DFT results

Ba<sub>2</sub>ScSe<sub>5</sub>Zn (space group Cmc2<sub>1</sub>) | r²SCAN+rVV10 (remark: metallic, and in good metals electrons carry most of the heat) | K/G: 2.48 | speed of sound (longitudinal): 3.51 km s⁻¹ | S-wave velocity V<sub>S</sub>: 1.80 km s⁻¹ | average sound velocity: 2.01 km s⁻¹ | θ<sub>D</sub>: 198 K | minimum phonon thermal conductivity: 0.43 W m-1 K-1
CaPbTeO6 (space group P312) | HSE | calculated minimum direct energy gap: 3.54 eV | calculated E<sub>g</sub> (with SOC): 3.38 eV | calculated smallest direct gap including spin–orbit coupling (SOC): 3.55 eV
Ag2InGa (space group R3m) | r²SCAN | Ag-4d N(E<sub>F</sub>) per eV per Ag atom: 0.062 | In-5s N(E<sub>F</sub>) per eV per In atom: 0.12 | In-5p N(E<sub>F</sub>) per eV per In atom: 0.36 | Ga-4s N(E<sub>F</sub>) per eV per Ga atom: 0.14 | Ga-4p N(E<sub>F</sub>) per eV per Ga atom: 0.35
CuLa<sub>2</sub>Zn<sub>2</sub> (space group C2/m) | r²SCAN | V<sub>zz</sub>(Cu): 4.90 ×10²¹ V/m² | copper electric field gradient (EFG) asymmetry parameter: 0.11 | modulus of the copper nuclear quadrupole coupling e²Qq/h: 26.1 MHz | highest pure quadrupole resonance frequency of copper: 13.1 MHz